crystal	space group	system	functional	remark	result
CH3CHCO(a) → CH2CHCO(a) + H(a) on the Co(0001) facet	-	-	harmonic transition-state theory on r²SCAN+rVV10//rev-vdW-DF2	the same calculation in rev-vdW-DF2 missed its lab check on barriers	log10 of the forward rate constant in s⁻¹ at 200 °C 8.0; log10 of the forward rate constant in s⁻¹ at 300 °C 8.9; log10 of the forward rate constant in s⁻¹ at 400 °C 9.4; log10 of the backward rate constant in site⁻¹ s⁻¹ at 300 °C and unit coverages 4.5; log10 of the probability of reaction per surface impingement from the gas at 300 °C 0.0
Si-doped GaN (P63mc, 6.25% of N sites substituted, 2.7×10²¹ cm⁻³)	-	without spin-orbit coupling, periodic arrangement of neutral dopant atoms, undoped bulk r2SCAN cell dimensions	DFT-r2SCAN	not checked against measurements; one dopant per cell can't show mixed charge states	number of free carriers per dopant atom in the host bands 0.00
In-Ga-Zn oxide (amorphous, 1:3:6 metal atomic ratio)	-	Ga atom (bonded to 4 O; 2.83 Å from the defect) at an O vacancy (charge +2; the missing O was bonded to 1 Ga and 3 Zn; nearest metals Zn at 2.0 Å, Zn at 2.5 Å, Zn at 2.7 Å, Ga at 2.8 Å and Ga at 3.1 Å)	DFT-r2SCAN	not checked against measurements; a learned potential made the glass; includes a lasting rearrangement of the glass; without the cell's charged background, about 0.2 eV higher per unit of positive charge; with the core hole its sign may differ	initial-state Ga 1s core-level binding energy shift relative to the Ga average in the defect-free film 0.51 eV; initial-state gallium 1s core-electron binding energy minus that of the same atom without the defect 0.47 eV
tetragonal (P42/nmc) ZrO2 with Sr on 3.12% of the cation sites and compensating vacancies on 1.56% of the O sites	-	clamped to the polar phase's (111) plane at -2% biaxial strain, in its own lowest orientation, one quasi-random Zr31SrO63 cell	r²SCAN+rVV10	-	effective number of nearest neighbors of Sr 7.1; average bond length of Sr 2.467 Å; effective number of nearest neighbors of Zr 6.6; average bond length of Zr 2.144 Å; effective number of nearest neighbors of O 3.3; average bond length of O 2.147 Å
Ru (0001), bare	-	reaction Hf(NEtMe)4 → Hf(NEtMe)3* + NEtMe* (Hf(NEtMe)4 = tetrakis(ethylmethylamido)hafnium) at a full inhibitor layer of (dimethylamino)trimethylsilane (bound by SiMe3(NMe2) → SiC5H14N* + ½ H2; 1.9 per nm²), surface cell area 1.57 nm², p = 10 Pa	transition-state theory on r²SCAN+rVV10	not checked against measurements; from a constrained structure, not a true saddle; the inhibitors move aside, over an unknown barrier; with estimated vibrations	log10 of the pre-exponential factor for the reaction from the adsorbed state in s⁻¹ at 250 °C 9.7; log10 k_fwd (k_fwd in s⁻¹, adsorbed reactant) at 250 °C -12.1
aqueous cleavage of the Si-N bond of Si(OH)3-N(SiH3)2 (a cluster model of silicon nitride) by NH2OH (by its O)	-	3 added explicit waters, c(etchant) = 1 mol/L, along the associative path	ωB97M-V/SMD//B3LYP-D4	this method missed its lab check; the change with temperature is unreliable; ωB97M-V's Si-N barriers are far below those from measured etch rates	activation free energy at 80 °C (largest rise from the reactants or any earlier minimum) 94.9 kJ/mol; log10 of the pseudo-first-order Eyring rate constant per bond in s⁻¹ at 80 °C and 1 mol/L etchant -1.2
gas-phase dissociative electron attachment e⁻ + GaMe(iBu) → Ga(iBu) + CH3⁻	-	-	B2GP-PLYP-D3(BJ)//ωB97X-D3(BJ)	not checked against measurements	thermodynamic energy threshold E_thr at 0 K 1.49 eV
dried amorphous SiO2, with strained, exposed Si and 1.4 free OH per nm²	-	reaction O-H* + SiHCl3 → O-SiHCl2* + HCl, 1.45 nm² cell	ωB97M-V//r²SCAN+rVV10	not checked against measurements; one patch of a glass that a learned potential made; the slab has a lower form	final-state energy with products adsorbed, relative to reactants at infinite separation -0.83 eV; reaction energy to the fully separated products, referenced to the separated reactants -0.60 eV; gaseous product desorption energy 0.23 eV
hydrolysis of the Si–O bond in the SiO2 cluster model Si(OH)3-OSiH3 by H2O in aqueous solution	-	competing associative path, not the lowest found, 2 extra explicit waters, pure water	ωB97M-V/SMD//B3LYP-D4	this method missed its lab check	activation free energy at 25 °C (largest rise from the reactants or any earlier minimum) 97.1 kJ/mol
Ag_5 cluster on the clean Ti-terminated TiN(111) surface	-	most stable configuration found, no reaction with the surface	RPBE	the same calculation in r2SCAN+rVV10 missed its lab check; the program warned about an electronic state; the slab's magnetism may be an artefact	Eb/n relative to isolated adatoms (positive = attractive) 0.02 eV; formation energy per metal atom (reference: bulk metal) -0.50 eV; Eb = (E_slab + n E_atom − E_cluster/slab)/n 2.52 eV; fragmentation energy, N → 3 + 2 atoms, both fragments adsorbed -0.04 eV
In-Ga-Zn oxide (amorphous, 3:1:2 metal atomic ratio)	-	O atom (bonded to 1 In and 2 Ga at 1.82 to 2.17 Å), no defects, quench #5	LAK on r²SCAN geometries	such values missed their lab check; a learned potential made the glass	nuclear quadrupole coupling constant C_Q of ¹⁷O 4.83 MHz
polar orthorhombic (Pca21) Hf0.5Zr0.5O2 with Gd on 6.25% of the cation sites and compensating vacancies on 1.56% of the O sites	-	clamped to the polar phase's (111) plane at -3% biaxial strain, in its own lowest orientation, one quasi-random Hf15Zr15Gd2O63 cell	r²SCAN+rVV10	not checked against measurements	shortest lattice parameter of the pseudocubic cell 5.022 Å; intermediate pseudocubic lattice constant 5.056 Å; largest pseudocubic lattice parameter 5.195 Å
the gas-phase dissociative ionization e⁻ + NbOCl2 → NbCl2 + O⁺ + 2 e⁻	-	-	B2GP-PLYP-D3(BJ)//ωB97X-D3(BJ)	not checked against measurements	thermodynamic energy threshold E_thr at 0 K 21.16 eV
wurtzite Al0.75Sc0.25N with As on 8.33% of the anion sites	-	stress-free, one quasi-random Al36Sc12N44As4 cell	r²SCAN+rVV10	-	average Bader charge of Al 2.48 e; average Bader charge of Sc 1.87 e; average Bader charge of N -2.35 e; average Bader charge of As -2.07 e
Mo	Im-3m	free-standing 0.62 nm diameter [100] nanowire, 6 atoms per repeat	PBEsol on rescaled r²SCAN geometries	this method missed its lab check on elements' work functions	electron work function 3.72 eV
gas-phase dissociation GeMe3(OCH2CF3) → GeMe2(OCH2CF3) + CH3	-	-	B2GP-PLYP-D3(BJ)//ωB97X-D3(BJ)	not checked against measurements	bond dissociation energy D_0 3.39 eV
an O vacancy in amorphous InGaZnO4 (cooled at 270 K/ps)	-	168-atom sample no. 1	HISS	a learned potential made the glass; not checked against measurements; corrected for the glass's own relaxation	long-range Em from the lowest-energy site in the +2 charge state 1.76 eV
polar orthorhombic (Pca21) HfO2 with Sc on 12.5% of the cation sites and Nb on 12.5% of the cation sites	-	stress-free, one quasi-random Hf24Sc4Nb4O64 cell, lowest unconstrained path found for polarization reversal in 32 formula units	HSE06 on r²SCAN+rVV10 geometries	not checked against measurements	barrier height for polarization switching 60.7 meV per formula unit
amorphous Si3N4 with 4.3×10¹⁴ cm⁻² NH2 and 4.3×10¹⁴ cm⁻² NH	-	reaction Ru(tmm)(CO)3 → Ru(tmm)(CO)2* + CO (Ru(tmm)(CO)3 = tricarbonyl(trimethylenemethane)ruthenium) at a full inhibitor layer of 1,2,4-triazole (bound by triazole + NH2* → C2H2N3* + NH3; 3.4 per nm²), supercell area of 1.16 nm²	optB88-vdW//r²SCAN+rVV10	not checked against measurements; a higher saddle may lie on the way; its edge-sharing tetrahedra may be unusually reactive; one patch of a glass that a learned potential made; the slab has a lower form	surface reaction barrier starting from the adsorbed state 1.91 eV
substrate-free ZrO2 film 5 cation layers thick, cut parallel to the (001) plane of the non-polar Pbcn crystal	-	indices in the a, b, c = 5.0, 5.6, 5.2 Å setting, adsorbate-free	r²SCAN+rVV10	not checked against measurements; the Pbcn crystal isn't quite a minimum	E_surf (mean of both faces) 1.90 J/m^2; relative energy with the bulk monoclinic (P21/c) phase set to zero 813.6 meV per cation; vacuum-level difference ΔE_vac between the two sides (absolute value) 1.15 eV
a-InZnO (In:Zn = 1:3)	-	Zn atom (bonded to 4 O at 1.89 to 2.22 Å), no defects, quench #4	LAK on r²SCAN geometries	such values missed their lab check; a learned potential made the glass	nuclear quadrupole coupling constant C_Q of ⁶⁷Zn 35.8 MHz
dissociation of adsorbed N(CH3)2 into CH3NCH2* and H* on Al-terminated Al3Ta(110)	-	-	RPBE//rev-vdW-DF2	-	transition-state energy relative to the adsorbed reactant 1.33 eV
an isolated pair of neutral Sc and Os atoms	-	lowest electronic state found	scalar-relativistic r²SCAN	-	highest occupied molecular orbital energy at a separation of 1.3 Å -3.22 eV; highest occupied molecular orbital energy at a separation of 1.4 Å -3.37 eV; highest occupied molecular orbital energy at a separation of 1.5 Å -3.61 eV; highest occupied molecular orbital energy at a separation of 1.6 Å -3.90 eV; highest occupied molecular orbital energy at a separation of 1.8 Å -4.04 eV; highest occupied molecular orbital energy at a separation of 2 Å -3.79 eV
initially bare CoSi2(111), ending in a Si-Co-Si trilayer, after adsorbing 0.9 F per nm²	-	cell area 1.10 nm²	rev-vdW-DF2//r²SCAN+rVV10	-	E_vac − EF 5.45 eV; change in work function from the unmodified surface 0.15 eV